Relaxed structures from a DFT study of CoCp(CO)2 adsorbed on bare Ta(110)

They can include metastable forms and reference structures, such as a clean host or a free molecule. Learned potentials proposed many of the starting structures, and made any amorphous part.

A slab (C7CoH5O2Ta64), relaxed in r2SCAN+rVV10 with the first 32 atoms held:
79
Lattice="11.4097 0 0 -3.8032 10.7572 0 0 0 28" pbc="T T F"
Ta 0.951 1.345 5
Ta 3.803 1.345 5
Ta 6.656 1.345 5
Ta 9.508 1.345 5
Ta 0 4.034 5
Ta 2.852 4.034 5
Ta 5.705 4.034 5
Ta 8.557 4.034 5
Ta -0.951 6.723 5
Ta 1.902 6.723 5
Ta 4.754 6.723 5
Ta 7.606 6.723 5
Ta -1.902 9.412 5
Ta 0.951 9.412 5
Ta 3.803 9.412 5
Ta 6.656 9.412 5
Ta 0 0 7.329
Ta 2.852 0 7.329
Ta 5.705 0 7.329
Ta 8.557 0 7.329
Ta -0.951 2.689 7.329
Ta 1.902 2.689 7.329
Ta 4.754 2.689 7.329
Ta 7.606 2.689 7.329
Ta -1.902 5.379 7.329
Ta 0.951 5.379 7.329
Ta 3.803 5.379 7.329
Ta 6.656 5.379 7.329
Ta -2.852 8.068 7.329
Ta 0 8.068 7.329
Ta 2.852 8.068 7.329
Ta 5.705 8.068 7.329
Ta 0.951 1.347 9.642
Ta 3.804 1.344 9.644
Ta 9.516 1.358 9.641
Ta 0.003 4.031 9.645
Ta 2.85 4.033 9.641
Ta 1.892 6.71 9.64
Ta 4.737 6.697 9.598
Ta 6.674 9.437 9.598
Ta 6.658 1.342 9.671
Ta 5.713 4.02 9.663
Ta 8.557 4.036 9.652
Ta -0.953 6.722 9.652
Ta 7.62 6.714 9.667
Ta -1.886 9.409 9.663
Ta 0.953 9.411 9.671
Ta 3.802 9.413 9.665
Ta 2.899 0.005 11.892
Ta 5.658 0.031 11.947
Ta 11.369 0.004 11.948
Ta 8.529 0.088 11.943
Ta 4.764 2.642 11.893
Ta -0.947 2.683 11.898
Ta 1.897 2.693 11.862
Ta 7.602 2.741 11.911
Ta -1.841 5.335 11.907
Ta 6.723 5.335 11.923
Ta 0.958 5.377 11.898
Ta 3.786 5.415 11.948
Ta -2.79 8.019 11.923
Ta -0.05 8.055 11.912
Ta 2.76 8.064 11.942
Ta 5.689 8.078 11.852
C 4.248 7.236 13.211
C 6.003 9.718 13.211
O 5.337 6.349 13.283
O 7.202 8.987 13.283
Co 4.3 9.06 13.992
H 1.955 10.594 14.808
C 2.824 10.042 15.142
H 8.22 0.847 15.244
H 2.059 7.952 15.315
C 2.87 8.654 15.443
C 4.114 10.58 15.402
C 4.177 8.343 15.943
C 4.942 9.528 15.917
H 5.979 9.624 16.199
H 4.519 7.367 16.251

A slab (C7CoH5O2Ta64), relaxed in r2SCAN+rVV10 with the first 32 atoms held:
79
Lattice="11.4097 0 0 -3.8032 10.7572 0 0 0 28" pbc="T T F"
Ta 0.951 1.345 5
Ta 3.803 1.345 5
Ta 6.656 1.345 5
Ta 9.508 1.345 5
Ta 0 4.034 5
Ta 2.852 4.034 5
Ta 5.705 4.034 5
Ta 8.557 4.034 5
Ta -0.951 6.723 5
Ta 1.902 6.723 5
Ta 4.754 6.723 5
Ta 7.606 6.723 5
Ta -1.902 9.412 5
Ta 0.951 9.412 5
Ta 3.803 9.412 5
Ta 6.656 9.412 5
Ta 0 0 7.329
Ta 2.852 0 7.329
Ta 5.705 0 7.329
Ta 8.557 0 7.329
Ta -0.951 2.689 7.329
Ta 1.902 2.689 7.329
Ta 4.754 2.689 7.329
Ta 7.606 2.689 7.329
Ta -1.902 5.379 7.329
Ta 0.951 5.379 7.329
Ta 3.803 5.379 7.329
Ta 6.656 5.379 7.329
Ta -2.852 8.068 7.329
Ta 0 8.068 7.329
Ta 2.852 8.068 7.329
Ta 5.705 8.068 7.329
Ta 0.95 1.343 9.642
Ta 3.795 1.331 9.641
Ta 9.507 1.346 9.644
Ta 2.834 4.01 9.598
Ta 4.771 6.75 9.598
Ta 7.616 6.736 9.64
Ta -1.905 9.415 9.646
Ta 6.658 9.414 9.641
Ta 6.653 1.347 9.671
Ta -0.016 4.037 9.662
Ta 5.705 4.034 9.665
Ta 8.554 4.036 9.67
Ta -0.949 6.724 9.652
Ta 1.888 6.733 9.667
Ta 0.95 9.411 9.653
Ta 3.794 9.427 9.663
Ta 2.848 0.007 11.898
Ta 8.546 0.048 11.893
Ta 4.781 2.602 11.943
Ta 1.942 2.686 11.948
Ta 7.652 2.657 11.947
Ta 10.411 2.684 11.893
Ta -1.852 5.392 11.911
Ta 0.887 5.428 11.923
Ta 3.818 5.369 11.851
Ta 6.747 5.383 11.942
Ta 5.722 8.032 11.947
Ta -0.061 8.111 11.907
Ta 2.784 8.112 11.923
Ta 8.55 8.07 11.898
Ta 1.906 10.707 11.912
Ta -3.799 10.754 11.861
C 3.504 3.729 13.211
C 5.259 6.212 13.21
O 2.305 4.46 13.283
O 4.17 7.099 13.282
Co 5.206 4.389 13.992
H 7.477 2.752 14.812
C 6.645 3.358 15.145
H 4.973 1.887 15.295
H 7.523 5.407 15.268
C 5.332 2.895 15.432
C 6.677 4.753 15.417
C 4.566 3.999 15.934
C 5.394 5.141 15.924
H 3.53 3.963 16.233
H 5.107 6.14 16.214

A slab (C7CoH5O2Ta64), relaxed in r2SCAN+rVV10 with the first 32 atoms held:
79
Lattice="11.4097 0 0 -3.8032 10.7572 0 0 0 28" pbc="T T F"
Ta 0.951 1.345 5
Ta 3.803 1.345 5
Ta 6.656 1.345 5
Ta 9.508 1.345 5
Ta 0 4.034 5
Ta 2.852 4.034 5
Ta 5.705 4.034 5
Ta 8.557 4.034 5
Ta -0.951 6.723 5
Ta 1.902 6.723 5
Ta 4.754 6.723 5
Ta 7.606 6.723 5
Ta -1.902 9.412 5
Ta 0.951 9.412 5
Ta 3.803 9.412 5
Ta 6.656 9.412 5
Ta 0 0 7.329
Ta 2.852 0 7.329
Ta 5.705 0 7.329
Ta 8.557 0 7.329
Ta -0.951 2.689 7.329
Ta 1.902 2.689 7.329
Ta 4.754 2.689 7.329
Ta 7.606 2.689 7.329
Ta -1.902 5.379 7.329
Ta 0.951 5.379 7.329
Ta 3.803 5.379 7.329
Ta 6.656 5.379 7.329
Ta -2.852 8.068 7.329
Ta 0 8.068 7.329
Ta 2.852 8.068 7.329
Ta 5.705 8.068 7.329
Ta 3.793 1.334 9.626
Ta -0.007 4.021 9.626
Ta 7.618 6.724 9.637
Ta 4.785 6.768 9.589
Ta 3.8 9.424 9.637
Ta 6.665 9.427 9.635
Ta 0.949 1.343 9.652
Ta 6.651 1.337 9.66
Ta 9.502 1.345 9.662
Ta 2.835 4.011 9.65
Ta 5.713 4.037 9.654
Ta 8.562 4.024 9.669
Ta -0.957 6.717 9.66
Ta 1.901 6.732 9.654
Ta -1.9 9.407 9.662
Ta 0.94 9.415 9.669
Ta 3.881 5.49 11.832
Ta 0.007 0.01 11.899
Ta 2.838 0.009 11.881
Ta 5.697 0.013 11.895
Ta 7.605 2.646 11.943
Ta -0.937 2.679 11.881
Ta 4.718 2.659 11.94
Ta 0.933 5.334 11.94
Ta -1.889 5.375 11.895
Ta -0.041 8.052 11.943
Ta 5.725 8.098 11.863
Ta 8.527 8.051 11.897
Ta 4.747 10.723 11.897
Ta 1.888 2.67 11.977
Ta 6.701 5.38 11.965
Ta 2.838 8.112 11.964
C 5.012 4.462 13.208
C 2.534 6.217 13.206
O 6.112 3.672 13.411
O 1.422 6.988 13.41
Co 3.151 4.464 14.019
H 1.651 2.116 14.736
C 2.185 2.985 15.102
H 0.589 4.546 15.227
H 4.281 2.238 15.327
C 3.568 3.041 15.447
C 1.618 4.262 15.39
C 2.647 5.092 15.938
C 3.844 4.342 15.977
H 2.532 6.124 16.229
H 4.809 4.697 16.303

A slab (C7CoH5O2Ta64), relaxed in r2SCAN+rVV10 with the first 32 atoms held:
79
Lattice="11.4097 0 0 -3.8032 10.7572 0 0 0 28" pbc="T T F"
Ta 0.951 1.345 5
Ta 3.803 1.345 5
Ta 6.656 1.345 5
Ta 9.508 1.345 5
Ta 0 4.034 5
Ta 2.852 4.034 5
Ta 5.705 4.034 5
Ta 8.557 4.034 5
Ta -0.951 6.723 5
Ta 1.902 6.723 5
Ta 4.754 6.723 5
Ta 7.606 6.723 5
Ta -1.902 9.412 5
Ta 0.951 9.412 5
Ta 3.803 9.412 5
Ta 6.656 9.412 5
Ta 0 0 7.329
Ta 2.852 0 7.329
Ta 5.705 0 7.329
Ta 8.557 0 7.329
Ta -0.951 2.689 7.329
Ta 1.902 2.689 7.329
Ta 4.754 2.689 7.329
Ta 7.606 2.689 7.329
Ta -1.902 5.379 7.329
Ta 0.951 5.379 7.329
Ta 3.803 5.379 7.329
Ta 6.656 5.379 7.329
Ta -2.852 8.068 7.329
Ta 0 8.068 7.329
Ta 2.852 8.068 7.329
Ta 5.705 8.068 7.329
Ta 0.932 1.32 9.598
Ta 5.714 4.046 9.641
Ta 2.869 4.059 9.599
Ta 4.756 6.724 9.642
Ta 7.603 6.726 9.646
Ta -1.91 9.399 9.641
Ta 3.802 9.413 9.644
Ta 6.655 9.41 9.641
Ta 3.804 1.344 9.665
Ta 6.653 1.346 9.671
Ta 9.492 1.348 9.662
Ta -0.013 4.043 9.667
Ta 8.559 4.035 9.653
Ta -0.951 6.721 9.652
Ta 1.893 6.737 9.663
Ta 0.949 9.415 9.671
Ta 1.917 2.678 11.852
Ta 4.845 2.692 11.943
Ta 7.655 2.702 11.912
Ta 10.395 2.739 11.922
Ta 3.82 5.34 11.949
Ta 0.883 5.421 11.923
Ta 6.648 5.38 11.898
Ta 9.447 5.422 11.907
Ta 0.005 8.016 11.91
Ta 2.842 8.115 11.893
Ta 5.708 8.064 11.861
Ta 8.553 8.074 11.898
Ta -0.924 10.668 11.942
Ta 1.948 10.725 11.947
Ta -3.764 10.753 11.947
Ta 4.706 10.752 11.892
C 1.6 1.038 13.209
C 3.358 3.518 13.214
O 0.401 1.77 13.282
O 2.27 4.406 13.284
Co 3.3 1.691 13.993
H 5.66 0.182 14.81
C 4.779 0.716 15.144
H -0.594 9.886 15.213
C 3.495 0.156 15.385
H 5.512 2.814 15.351
C 4.711 2.099 15.463
C 2.648 1.189 15.905
C 3.395 2.384 15.955
H 1.61 1.073 16.176
H 3.036 3.35 16.274

A slab (C7CoH5O2Ta64), relaxed in rev-vdW-DF2 with the first 32 atoms held:
79
Lattice="11.4314 0 0 -3.8105 10.7776 0 0 0 28.0532" pbc="T T F"
Ta 0.953 1.348 5.01
Ta 3.81 1.348 5.01
Ta 6.669 1.348 5.01
Ta 9.526 1.348 5.01
Ta 0 4.042 5.01
Ta 2.857 4.042 5.01
Ta 5.716 4.042 5.01
Ta 8.573 4.042 5.01
Ta -0.953 6.736 5.01
Ta 1.906 6.736 5.01
Ta 4.763 6.736 5.01
Ta 7.621 6.736 5.01
Ta -1.906 9.43 5.01
Ta 0.953 9.43 5.01
Ta 3.81 9.43 5.01
Ta 6.669 9.43 5.01
Ta 0 0 7.343
Ta 2.857 0 7.343
Ta 5.716 0 7.343
Ta 8.573 0 7.343
Ta -0.953 2.694 7.343
Ta 1.906 2.694 7.343
Ta 4.763 2.694 7.343
Ta 7.621 2.694 7.343
Ta -1.906 5.389 7.343
Ta 0.953 5.389 7.343
Ta 3.81 5.389 7.343
Ta 6.669 5.389 7.343
Ta -2.857 8.083 7.343
Ta 0 8.083 7.343
Ta 2.857 8.083 7.343
Ta 5.716 8.083 7.343
Ta 2.841 4.016 9.621
Ta 4.781 6.761 9.621
Ta 0.954 1.344 9.658
Ta 3.803 1.332 9.658
Ta 9.524 1.349 9.664
Ta 6.665 1.35 9.689
Ta -0.014 4.044 9.682
Ta 5.716 4.042 9.689
Ta 8.57 4.043 9.689
Ta -0.949 6.736 9.671
Ta 1.894 6.744 9.689
Ta 7.632 6.748 9.658
Ta -1.907 9.431 9.661
Ta 0.954 9.427 9.671
Ta 3.804 9.443 9.681
Ta 6.672 9.431 9.657
Ta 2.857 0.004 11.914
Ta 8.566 0.039 11.909
Ta 10.439 2.688 11.91
Ta -1.856 5.398 11.927
Ta 0.891 5.436 11.944
Ta 3.825 5.379 11.88
Ta -0.053 8.121 11.922
Ta 2.793 8.126 11.943
Ta 8.57 8.083 11.913
Ta 1.912 10.729 11.929
Ta -3.805 10.774 11.88
Ta 4.794 2.606 11.964
Ta 1.945 2.686 11.968
Ta 7.668 2.658 11.961
Ta 6.763 5.389 11.966
Ta 5.738 8.05 11.967
C 3.514 3.73 13.246
C 5.275 6.225 13.244
O 2.307 4.454 13.332
O 4.189 7.119 13.331
Co 5.218 4.398 14.023
H 7.364 2.576 14.853
C 6.598 3.276 15.186
H 7.675 5.245 15.231
H 4.794 1.964 15.428
C 6.767 4.674 15.412
C 5.25 2.946 15.524
C 5.533 5.197 15.936
C 4.599 4.134 16.009
H 5.347 6.234 16.201
H 3.568 4.203 16.344

A slab (C7CoH5O2Ta64), relaxed in vdW-DF2 with the first 32 atoms held:
79
Lattice="11.7143 0 0 -3.9048 11.0444 0 0 0 28.7476" pbc="T T F"
Ta 0.976 1.381 5.134
Ta 3.905 1.381 5.134
Ta 6.834 1.381 5.134
Ta 9.762 1.381 5.134
Ta 0 4.142 5.134
Ta 2.928 4.142 5.134
Ta 5.857 4.142 5.134
Ta 8.786 4.142 5.134
Ta -0.976 6.902 5.134
Ta 1.953 6.902 5.134
Ta 4.881 6.902 5.134
Ta 7.809 6.902 5.134
Ta -1.953 9.663 5.134
Ta 0.976 9.663 5.134
Ta 3.905 9.663 5.134
Ta 6.834 9.663 5.134
Ta 0 0 7.525
Ta 2.928 0 7.525
Ta 5.857 0 7.525
Ta 8.786 0 7.525
Ta -0.976 2.761 7.525
Ta 1.953 2.761 7.525
Ta 4.881 2.761 7.525
Ta 7.809 2.761 7.525
Ta -1.953 5.523 7.525
Ta 0.976 5.523 7.525
Ta 3.905 5.523 7.525
Ta 6.834 5.523 7.525
Ta -2.928 8.283 7.525
Ta 0 8.283 7.525
Ta 2.928 8.283 7.525
Ta 5.857 8.283 7.525
Ta 0.977 1.372 9.891
Ta 3.898 1.367 9.901
Ta 6.827 1.386 9.928
Ta 9.759 1.383 9.901
Ta -0.017 4.143 9.922
Ta 2.908 4.111 9.851
Ta 5.851 4.146 9.932
Ta 8.779 4.146 9.928
Ta -0.972 6.9 9.912
Ta 1.942 6.91 9.934
Ta 4.903 6.933 9.852
Ta 7.821 6.914 9.9
Ta -1.951 9.663 9.898
Ta 0.98 9.661 9.912
Ta 3.898 9.679 9.923
Ta 6.842 9.666 9.891
Ta 2.929 0.004 12.2
Ta 8.779 0.041 12.196
Ta 1.985 2.733 12.246
Ta 7.862 2.726 12.235
Ta 10.699 2.755 12.196
Ta -1.915 5.532 12.22
Ta 3.918 5.513 12.155
Ta 0.897 5.578 12.23
Ta -0.052 8.32 12.213
Ta 2.85 8.338 12.231
Ta 5.895 8.26 12.246
Ta 8.783 8.281 12.2
Ta -3.895 11.037 12.168
Ta 1.956 11.005 12.219
Ta 4.909 2.686 12.269
Ta 6.913 5.52 12.266
C 3.584 3.835 13.542
C 5.388 6.384 13.544
O 2.337 4.534 13.628
O 4.317 7.332 13.628
Co 5.245 4.571 14.424
H 7.856 3.781 15.597
H 5.831 1.994 15.73
C 5.762 3.052 15.922
C 6.831 3.994 15.852
C 6.299 5.279 16.189
H 6.852 6.204 16.2
C 4.576 3.758 16.334
H 3.6 3.319 16.466
C 4.905 5.13 16.506
H 4.233 5.918 16.805
